Computed values

- Ru [P63/mmc], cleavage through a sheet of interstitial F in the (0001) plane, 3.95 F per nm² or 1 per 4 primitive cells of the plane, neutral cell, cut between atomic planes 2.13 Å apart: PBEsol on rescaled r2SCAN geometries (remark: not checked against measurements) E_seg per F atom (bulk → relaxed cleavage surface, negative values weaken cohesion) -6.22 eV, relative change in relaxed W_sep vs. the pure crystal -64.8 %, relaxed W_sep (total for the two surfaces) 2.15 J/m^2